First-principles data

unsupported 2-cation-layer Hf0.5Zr0.5O2 (001) slab cleaved from the tetragonal P42/nmc phase, indexed on a 3.6 × 3.6 × 5.2 Å cell, Hf and Zr in alternate planes, in-plane lattice relaxed, with areas as cut, bare, held to its symmetry
functional: r²SCAN on r²SCAN+rVV10 geometries
remark: not checked against measurements
bulk energy of the parent phase with respect to monoclinic P21/c bulk: 113.7 meV per cation

free-standing (011) slab of polar orthorhombic (Pca21) HfO2 with 8 cation layers, polar axis c, with 3 HCl taken up on each face per 37 Å² cell
functional: r²SCAN on r²SCAN+rVV10 geometries
remark: not checked against measurements
bulk energy of the parent phase with respect to monoclinic P21/c bulk: 61.7 meV per cation

unsupported 4-cation-layer ZrO2 (001) slab cleaved from the tetragonal P42/nmc phase, indexed on a 3.6 × 3.6 × 5.2 Å cell, with 2 H2O taken up on each face per 26 Å² cell
functional: one-shot HSE06 on r²SCAN+rVV10 orbitals and geometries
remark: not checked against measurements
bulk energy of the parent phase with respect to monoclinic P21/c bulk: 96.6 meV per cation